Task: estimate the r²SCAN result for Ag₂MgSiS₄ [I4̄2m].
Answer: specific heat at constant volume at 298 K 0.444 kJ/(kg K)

Q: What does r²SCAN give for NH₄B₃O₅ [C2/c]?
A: The specific heat at constant volume at 298 K is 1.05 kJ/(kg K).

Q: What does r2SCAN+U give for CrP3O9 [P-6c2] (remark: has imaginary modes; without LO-TO splitting)?
A: The highest-frequency Γ mode without LO–TO splitting is 1362 cm⁻¹.

Task: estimate the r2SCAN+rVV10 result for BaUTe4 [C2/m] (at 300 K).
Answer: upper cut-off frequency enclosing 50% of the integrated spectral thermal conductivity κ(ω) 34 cm⁻¹ and upper cut-off frequency enclosing 90% of the integrated spectral thermal conductivity κ(ω) 89 cm⁻¹

Task: estimate the r²SCAN result for Y₃NS₃ [Pnma] (evaluated at temperature T = 300 K).
Answer: median phonon group velocity (heat-carrying modes, minimum-κ direction) 2.2 km/s and median τph (heat carriers, lowest-κ direction) 15 ps

Q: What does r2SCAN+SOC give for holes in C2H3KN8O2 [P-1] (remark: The holes are so heavy that they may hop rather than move in bands, which the calculation assumes)?
A: The thermopower S with 1e+18 carriers/cm³ at 600 K is 743 μV/K, the thermopower S with 1e+19 carriers/cm³ at 600 K is 545 μV/K, the thermopower S with 1e+20 carriers/cm³ at 600 K is 346 μV/K and the thermopower S with 1e+21 carriers/cm³ at 600 K is 144 μV/K.

Q: What does r²SCAN give for La₄Cu₆MnS₁₀ [P1̄]?
A: The phonon free energy Fph(50 K) is 31 meV/atom, the phonon free energy Fph(100 K) is 27 meV/atom, the phonon free energy Fph(200 K) is 7 meV/atom, the phonon free energy Fph(298 K) is -24 meV/atom, the phonon free energy Fph(600 K) is -161 meV/atom and the phonon free energy Fph(1000 K) is -401 meV/atom.

Task: estimate the r²SCAN result for ScGaMoO₆ [P4₂nm] (remark: signs depend on the cell's orientation).
Answer: piezo coefficient d15 16.8 pC/N, piezo coefficient d31 2.3 pC/N and piezo coefficient d33 -0.3 pC/N